Simulation summary

Q: What does HSE06 give for ilmenite-type magnesium metagermanate [R-3] (-1.5% uniaxial strain along [1-100], other dimensions held)?
A: The mean electron mass is 0.35 m_e.

Task: estimate the MGGAC result for Sc3Al2N5 [I-4m2] (on the lattice of Sc3Ga2N5).
Answer: mean electron mass 0.91 m_e

Task: estimate the r2SCAN+D3(BJ) result for seleninyl fluoride (SeOF2) [Pca21].
Answer: mean electron mass 0.99 m_e

Task: estimate the PBEsol result for NiAs-type MgTe [P63/mmc] (-1% uniaxial strain along [1-100]).
Answer: mean electron mass 0.28 m_e

Task: estimate the r2SCAN result for Ca2HgO2I2 [C2/m].
Answer: mean electron mass 0.43 m_e

Q: What does TASK give for the rubidium cobalt hydride Rb3CoH6 [Fm-3m] (-1.2% biaxial strain in the (111) plane)?
A: The mean electron mass is 0.84 m_e.

Q: What does HLE16 give for the tin platinum oxide SnPt2O6 [C2/m] (remark: doubtful)?
A: The mean electron mass is 2.10 m_e.

Task: estimate the PBEsol result for the rubidium sodium copper phosphide RbNa2Cu3P2 [R-3m].
Answer: mean electron mass 0.17 m_e